HSE06 on r2SCAN geometries run on amorphous oxide of In and Zn in the atomic ratio 1:5, O atom (bonded to 2 In and 2 Zn; 3.91 Å from the defect) at interstitial H (charge -1; as a hydroxyl; nearest metals Zn at 2.4 Å, Zn at 2.5 Å, Zn at 2.7 Å, Zn at 2.8 Å and In at 2.8 Å) (remark: such values missed their lab check; a learned potential made the glass; it may ionize in a larger cell; metals trap two of the electrons, and in HSE06 such forms are almost never as stable as charge +1; includes a lasting rearrangement of the glass) finished: quadrupole coupling C_Q of ¹⁷O = 2.31 MHz